Computed values

When an N atom (bonded to 5 Ta of the surface) of reacted NF3 (split into N (on Ta) and 3 × F (on Ta)) on uncovered (110) face of tantalum (coverage = 0.81/nm2) is calculated with r²SCAN ΔSCF on r²SCAN+rVV10 geometries (remark: its lab check passed, but had no case like this; other products may be lower), the core-level N 1s binding energy (from the Fermi level, calibrated to one measured line) is 397.30 eV.
When the band of the antisymmetric C-H stretch of CH3 bonded to N (the higher in wavenumber of 2 such; 2 modes per cell) at the reacting site before the step O-Hf(C5H5)(NMe2)(OH)* + H2O → O-Hf(C5H5)(OH)2* + HNMe2 (earlier: HfCp(NMe2)3 binds at O-H and loses NMe2 as HNMe2, then H2O replaces the grafted group's NMe2 with OH, releasing HNMe2) on α-cristobalite SiO₂(101) with a single-silanol density of 4.9 nm⁻² (A_cell = 1.6 nm²) is calculated with PBEsol, the mean length of the stretching bonds is 1.104 Å.
We ran r²SCAN on HSE06 geometries on the fluorine–titanium complex (FC–TiSi) in 4H-silicon carbide (4H polytype, charge 0, spin 1/2, on the hexagonal site of Si and the quasi-cubic site of C, about Cs symmetry, nucleus: Ti with 3 C at 1.99 to 2.08 Å and 1 F at 2.02 Å, part of the defect and with the most spin) and found that its net spin on the atom (in its Voronoi cell) is 0.483 electrons.
When Ge on Al's site in Ga7AlAs8 in F-43m (an ordered alloy) is calculated with r²SCAN with HSE06 band edges (remark: this method missed its lab check), the highest stable charge is 1 e and the lowest stable charge is 0.00 e.